First-principles data

DFT-r2SCAN run on a-In–Ga–Zn–O with cation ratio In:Ga:Zn = 2:1:3, Zn atom (bonded to 3 O; to 4 O without the defect; 2.57 Å from the defect) at an O vacancy (charge +2; the missing O was bonded to 1 Ga and 3 Zn; nearest metals Zn at 2.2 Å, Ga at 2.2 Å, Zn at 2.2 Å, Zn at 2.6 Å and Ga at 3.2 Å) (remark: such values missed their lab check; a learned potential made the glass; includes a lasting rearrangement of the glass) finished: C_Q(⁶⁷Zn) = 54.8 MHz, EFG asymmetry parameter η = 0.47
DFT-PBEsol run on orthorhombic TiSi2 in Fddd, no. 70, randomly placed Mo atoms on Ti sites, 9% of Ti sites, equivalent to 2.9 per 100 total lattice sites finished: theoretical density = 4.36 g/cc, relative volume difference from the pristine crystal with the same number of sites (uncertain by 0.5 percentage points or more) = -0.4 %
RPBE//rev-vdW-DF2 run on reaction MoO2(acac)2* → MoO2(CH3C(O)CC(CH3)O)(acac)* + H* on Mo(110) precovered with 4.6 NH per nm², 1.75 nm² cell, acac: acetylacetonate finished: activation barrier relative to the adsorbed reactant = 0.68 eV, apparent activation barrier, referenced to the gas-phase reactant = -1.25 eV, transition-state destabilisation relative to the clean surface, both energies referenced to the gas (positive = less stable) = 0.79 eV
PBEsol on HSE06 geometries run on monoclinic ZrO2, Sc_Zr–v_O center, charge +2, spin 1/2, on the O site with 3 Zr at a mean 2.09 Å, about C1 symmetry, nucleus: Zr with 6 O at 2.03 to 2.26 Å, 3.61 Å from the atom with the most spin (remark: the isotropic part is numerically unsure by about 3 MHz; the isotropic part lacks core polarization) finished: ⁹¹Zr isotropic hyperfine coupling constant = 3.09 MHz
binary-encounter-Bethe (BEB) theory on G0W0 levels//ωB97X-D3(BJ) run on gaseous GaBr3(py), name: tribromo(pyridine)gallium (remark: not checked against measurements) finished: total electron impact ionisation cross-section at 70 eV = 28.2 Å², total electron impact ionisation cross-section at 100 eV = 27.0 Å², total electron impact ionisation cross-section at 200 eV = 21.1 Å², total electron impact ionisation cross-section at 500 eV = 12.4 Å², total electron impact ionisation cross-section at 1000 eV = 7.56 Å²
LAK on r2SCAN geometries run on amorphous oxide of In and Zn in the atomic ratio 5:1, O atom (bonded to 4 In; 3.04 Å from the defect) at an O vacancy holding two H (charge 0; as two H on metals; the missing O was bonded to 2 In and 1 Zn; nearest metals Zn at 1.9 Å, In at 2.2 Å, In at 2.4 Å, Zn at 3.2 Å and In at 3.4 Å) (remark: such values missed their lab check; a learned potential made the glass; the structure isn't a minimum in HSE06) finished: ¹⁷O quadrupolar coupling constant C_Q = 2.04 MHz
r2SCAN ΔSCF on r2SCAN+rVV10 geometries run on amorphous HfO2 with 6.7 F atoms/nm², surface Hf atom (bonded to 5 F and O, and to Cl of the adsorbate; 1.8 Å below the adsorbate-free surface's top heavy atom) beside intact adsorbed ZrCl4, surface coverage 0.84 nm⁻² (remark: its lab check passed, but had no case like this; one small patch, and a learned potential made the glass; the surface is metastable, as it has a lower form; a bond of the surface opens; less sure for a transition metal in a compound) finished: Hf 4f7/2 binding energy shift relative to the substrate peak = 1.21 eV, Hf 4f7/2 core-level shift excluding final-state screening, relative to the same line of the substrate = 0.62 eV, final-state component of the Hf 4f7/2 CLS (referenced to the substrate line) = 0.59 eV
HSE06 on r2SCAN geometries run on ZnSe (F-43m) with Ga on 6.25% of the Zn sites (1.4×10²¹ cm⁻³), periodic array of neutral dopants, at the undoped r2SCAN lattice, no spin-orbit coupling (remark: not checked against measurements; its carriers are neither clearly free nor bound) finished: mean energy of the minority-spin Ga s level in the conduction band (above the valence band edge) = 3.20 eV, bottom of the minority-spin Ga s level in the conduction band (above the valence band edge) = 3.05 eV, top of the minority-spin Ga s level in the conduction band (above the valence band edge) = 3.26 eV, filling of the minority-spin Ga s level in the conduction band = 0.0 %, share on Ga of the minority-spin Ga s level in the conduction band = 34 %
DFT-r2SCAN run on cubic BN in F-43m, no. 216, Si_B–Si_B center, ground-state configuration in each charge state (remark: not checked against measurements) finished: V_rel (q = 0) = 14.6 Å3, lower bound over defect orientations of the formation energy change per unit tensile biaxial strain in the (001) plane, defect charge 0 = -585 meV/%, max. slope of formation energy vs. (001) biaxial tensile strain across orientational variants of the defect, charge 0 = -513 meV/%, rate of change of the formation energy with uniaxial-stress tensile strain along [110], q = 0, lowest value over orientations = -320 meV/%, rate of change of the formation energy with uniaxial-stress tensile strain along [110], q = 0, highest value over orientations = -197 meV/%
ωB97X-D3(BJ) run on gas-phase protonolysis TS for InCl3 + HBr → InBrCl2 + HCl, singlet pathway finished: absolute value of the imaginary frequency = 555 cm⁻¹, Hirshfeld charge of the first reactant fragment = -0.06 e
rev-vdW-DF2//r2SCAN+rVV10 run on GaAs(110) slab with 0.7 HCl per nm² adsorbed on its originally bare surface, 1.35 nm² surface cell (remark: r2SCAN+rVV10 missed its lab check on level shifts) finished: ΔV_vac relative to the unmodified surface, referenced to the bulk-like potential in the slab interior = 0.24 eV
binary-encounter-Bethe (BEB) theory on G0W0 levels//ωB97X-D3(BJ) run on gaseous GeH3(OMe), name: methoxygermane (remark: not checked against measurements) finished: electron kinetic energy at the ionisation cross-section peak (E_peak) = 72 eV